{"compound": "the aqueous cleavage of the Ge-H bond of GeH(SiH3)F-H (a cluster model of SiGe) by F⁻", "system": "3 further explicit waters, etchant at 1 mol/L, associative path", "method": "ωB97M-V/C-PCM//B3LYP-D4", "remark": "this method missed its lab check; ωB97M-V's barriers for Ge and SiGe are far above those from measured etch rates", "Gibbs free energy barrier at 25 °C (largest rise from the reactants or any preceding minimum) [kJ/mol]": 140.7, "log₁₀(k_TST/s⁻¹) per bond (25 °C, [etchant] = 1 M)": -11.9}
{"compound": "breaking of the In-P bond in a cluster model of InP, InCl2(H2O)-PH2, on reaction with H3PO4 in the aqueous phase", "system": "3 extra explicit H2O, [etchant] = 1 M, incoming ligand coordinates to the metal first", "method": "LC-ωPBE-D3(BJ)/SMD//B3LYP-D4", "remark": "this method missed its lab check; the metal has fewer neighbors than in many solids, so may react far more easily than its film; the metal may hold too few waters; ωB97M-V's barriers on metals are below measured ones", "Gibbs free energy barrier at 25 °C (largest rise from the reactants or any preceding minimum) [kJ/mol]": 44.9, "log₁₀(k_TST/s⁻¹) per bond (25 °C, [etchant] = 1 M)": 4.9}
{"compound": "Si–O bond cleavage in the low-k organosilicate cluster model Si(CH3)(OH)2–OSiH3 by F⁻ with NH4⁺ in aqueous solution", "system": "associative route in 1 M pre-associated etchant with 3 extra explicit solvent waters", "method": "LC-ωPBE-D3(BJ)/SMD//B3LYP-D4", "remark": "this method missed its lab check", "Gibbs free energy barrier at 25 °C (largest rise from the reactants or any preceding minimum) [kJ/mol]": 71.6, "log₁₀(k_TST/s⁻¹) per bond (25 °C, [preassociated etchant] = 1 M)": 0.3}
{"compound": "Ga-P bond oxidation in an aqueous medium with Br2 as the oxidizing agent (GaP represented by a GaCl2(H2O)-PH2 cluster)", "system": "microsolvated by 3 additional H2O, c(etchant) = 1 mol/L, oxidation in multiple steps", "method": "r2SCAN-D4/SMD//B3LYP-D4", "remark": "this method missed its lab check; the metal has fewer neighbors than in many solids, so may react far more easily than its film; the metal may hold too few waters; ωB97M-V's barriers on metals are below measured ones", "Gibbs free energy barrier at 25 °C (largest rise from the reactants or any preceding minimum) [kJ/mol]": 13.6, "log₁₀(k_TST/s⁻¹) per bond (25 °C, [etchant] = 1 M)": 10.4}